DFT results

At the HSE06 on r2SCAN geometries level, an O atom (bonded to 1 In and 2 Zn; 3.01 Å from the defect) at an O vacancy (charge 0; the missing O was bonded to 1 Ga and 2 Zn; nearest metals Zn at 1.5 Å, Ga at 1.7 Å, Zn at 1.9 Å, Zn at 3.2 Å and Zn at 3.5 Å) in amorphous InGaZnO4 (cooled at 3 K/ps) (remark: such values missed their lab check; a learned potential made the glass) shows a ¹⁷O NMR quadrupolar coupling parameter C_Q of -2.95 MHz.

According to DFT (r2SCAN), an O atom (bonded to 2 In, 1 Ga and 1 Zn at 1.88 to 2.29 Å) in amorphous In-Ga-Zn oxide (In:Ga:Zn = 2:1:1) (defect-free, quenched sample 2) (remark: such values missed their lab check; a learned potential made the glass) has a ¹⁷O NMR quadrupolar coupling parameter C_Q of 2.86 MHz and an electric-field-gradient (EFG) asymmetry η of 0.57.